DFT results

Formula & Symmetry & Case & Functional & Remark & Result \\
\hline
Ag2PdSn & Pmmn & (100) surface, 4.7 Å film & LDA & - & D(E) averaged from about 0.2 eV below to about 0.2 eV above E$_{F}$ 0.520 states/eV per atom \\
CoFe & Pm-3m & (110) surface, 15.6 Å film & LDA & - & D(E) averaged from about 0.2 eV below to about 0.2 eV above E$_{F}$ 0.859 states/eV per atom; spin polarization near the Fermi level -58.69 %; largest atomic spin magnetic moment 2.697 Bohr magnetons \\
GaLiGe & No. 186 & (11$\bar{2}$0) face, d$_{slab}$ = 6.3 Å & SCAN & doubtful & D(E) averaged from about 0.2 eV below to about 0.2 eV above E$_{F}$ 0.206 states/eV per atom \\
TaSnS2Se2 & P2/m & sheet, 1 layer & LDA & - & D(E) averaged from about 0.2 eV below to about 0.2 eV above E$_{F}$ 0.390 states/eV per atom \\